K2ZnO2 [No. 139]
functional: revTPSS
calculated lowest direct bandgap: 2.21 eV

PbTe (lead monotelluride) [No. 63]
functional: HSE06+D3
calculated lowest direct bandgap: 1.22 eV
bandgap calculated with spin–orbit coupling (SOC): 0.11 eV
ρ: 8.80 g/cm^3
formation energy with respect to competing phases: 45 meV per atom
measured: PbTe (Fm-3m): band gap = 0.3 eV (298 K); PbTe (altaite, Fm-3m): density = 8.15 g/cm³ (natural mineral); PbTe (rocksalt, Fm-3m): smallest direct gap = 0.32 eV (300 K)

TeSeO4 [No. 46]
functional: hybrid DFT (HSE06)
calculated lowest direct bandgap: 4.31 eV

Ba2NiPtO6 [No. 164]
functional: r2SCAN+U
calculated lowest direct bandgap: 1.40 eV

Sr2MgSe2F2 [No. 139]
functional: hybrid DFT (HSE06)
calculated lowest direct bandgap: 3.55 eV
bandgap calculated with spin–orbit coupling (SOC): 3.33 eV

Li2Ba4OF8 [No. 123]
functional: hybrid DFT (HSE06)
calculated lowest direct bandgap: 4.40 eV
bandgap calculated with spin–orbit coupling (SOC): 4.29 eV

RaBaGaTaO6 [No. 216]
functional: hybrid DFT (HSE06)
calculated lowest direct bandgap: 5.55 eV
bandgap calculated with spin–orbit coupling (SOC): 5.37 eV

CaHgMo2O8 [P2/c]
functional: hybrid DFT (HSE06)
calculated lowest direct bandgap: 3.27 eV
bandgap calculated with spin–orbit coupling (SOC): 3.14 eV

half-Heusler ZrCoBi
functional: hybrid DFT (HSE06)
calculated lowest direct bandgap: 2.28 eV
bandgap calculated with spin–orbit coupling (SOC): 1.25 eV

PbSnTe2 [No. 11]
functional: r2SCAN+rVV10
calculated lowest direct bandgap: 0.74 eV

CaPt3O6 [No. 65]
functional: hybrid DFT (HSE06)
calculated lowest direct bandgap: 1.11 eV

KCuSe [No. 194]
functional: hybrid DFT (HSE06)
calculated lowest direct bandgap: 1.42 eV
bandgap calculated with spin–orbit coupling (SOC): 1.38 eV

Y2ScIrO6 [No. 14]
functional: hybrid DFT (HSE06)
calculated lowest direct bandgap: 3.74 eV

CsScTeSe [No. 11]
functional: hybrid DFT (HSE06)
calculated lowest direct bandgap: 1.65 eV
bandgap calculated with spin–orbit coupling (SOC): 1.47 eV

Ba2Sr3V3O13 [P-1]
functional: r2SCAN+U
calculated lowest direct bandgap: 2.67 eV

MgNb2O4 [No. 58]
functional: hybrid DFT (HSE06)
calculated lowest direct bandgap: 2.24 eV